Task: estimate the hybrid DFT (HSE06) result for P on Si's site next to interstitial H in 4H-SiC (P63mc) (in its lowest form at each charge) (remark: not checked against measurements).
Answer: change in defect formation energy at -1.5% volumetric strain under hydrostatic deformation, charge state 0 0 meV, change in defect formation energy at +1.5% volumetric strain under hydrostatic deformation, charge state 0 -1 meV, strain-induced shift in formation energy under -2% in-plane biaxial strain on (001), charge state q = 0 -56 meV, strain-induced shift in formation energy under +2% in-plane biaxial strain on (001), charge state q = 0 18 meV, strain-induced shift in formation energy for the lowest-energy defect orientation, uniaxial stress along [100], -1% strain, q = 0 -16 meV and strain-induced shift in formation energy for the lowest-energy defect orientation, uniaxial stress along [100], +1% strain, q = 0 -4 meV